indium(III) selenide (In2Se3) [Fddd] / r2SCAN+rVV10 / E_form: -0.65 eV per atom [expt.: In2Se3 (α): formation enthalpy -344 kJ/mol (298.15 K, combustion calorimetry)]
WSbO5 [P21/c] / r2SCAN+rVV10 / E_form: -1.98 eV per atom
MgCoCu [Imma] / r²SCAN / E_form: 0.03 eV per atom
BaMoAgP3 [Pm] / r²SCAN / E_form: -0.66 eV per atom
Zn3HfO5 [Pnma] / r²SCAN / E_form: -2.31 eV per atom
CaIrAl2 [Cmcm] / r²SCAN / E_form: -0.77 eV per atom
spinel LiV2O4 / r2SCAN+U / E_form: -2.49 eV per atom
BaY2Te4 [C2/m] / r2SCAN+rVV10 / E_form: -1.80 eV per atom
LiCo3Fe7GeO16 [R3m] / r2SCAN+U / E_form: -1.64 eV per atom
Ba2Ca3O5 [P-3m1] / r²SCAN / E_form: -2.97 eV per atom
Zr2Nb4Mn12Ga9C9 [C2/m] / PBEsol / E_form: -0.37 eV per atom
Ag2HfIrO5 [Pm] / r²SCAN / E_form: -1.57 eV per atom
MgVCrCuZnSn [Cm] / r²SCAN / E_form: -0.09 eV per atom
LaNbF7 [P-1] / r2SCAN+rVV10 / E_form: -3.83 eV per atom
Fe3Co2 [R-3m] / r²SCAN / E_form: -0.19 eV per atom
bismuth arsenide (BiAs) [C2/m] / r2SCAN+rVV10 / E_form: 0.01 eV per atom
Ti3Mo4C5 [R-3m] / r²SCAN / E_form: -0.60 eV per atom
Ba2ZnO3 [Cmcm], without spin polarization / r²SCAN / E_form: -2.40 eV per atom
Mn3CoNi2 [C2/m] / r²SCAN / E_form: -0.04 eV per atom
HfCo2Bi [P3] / r2SCAN+rVV10 / E_form: -0.16 eV per atom
Y3Rh2Ge [Cmcm] / r²SCAN / E_form: -0.87 eV per atom
SrW5Si3 [Pmma] / r²SCAN / E_form: -0.17 eV per atom
RuSi2O6 [C2/c] / r²SCAN / E_form: -2.26 eV per atom
CrWF6 [R32] / r2SCAN+U / E_form: -2.77 eV per atom